[DFT (r2SCAN)] Pt₂Si₃Tb₃ in Cmcm (remark: 4f moments left out): net moment = 0.00 μB/atom
[r2SCAN+U] MnO₃Zr in R3c: net moment = 0.00 μB/atom
[DFT (r2SCAN)] GaNO₃Zn₃ in P3m1: net moment = 0.00 μB/atom
[DFT (r2SCAN)] PdRhSn in Pnma: net moment = 0.00 μB/atom
[DFT (r2SCAN)] Sc2GaTe in P63/mmc: net moment = 0.00 μB/atom
[r2SCAN+rVV10] As₄F₆S₄ in Pbcm: net moment = 0.00 μB/atom
[DFT (r2SCAN)] Ho₃NiSi₂ in Pnma (remark: 4f moments left out; the magnetic order is undecided): net moment = 0.13 μB/atom
[r2SCAN+rVV10] NaCl-type cadmium selenide: net moment = 0.00 μB/atom
[DFT (LDA)] B₂V₃ in P4/mbm: net moment = 0.00 μB/atom
[r2SCAN+rVV10] La₅SSb₄ in I4/m: net moment = 0.00 μB/atom
[DFT (r2SCAN)] Be₂Pt₃Zn in P4/mmm: net moment = 0.00 μB/atom
[r2SCAN+rVV10] NiSr₄Zn₃ in Pmm2: net moment = 0.00 μB/atom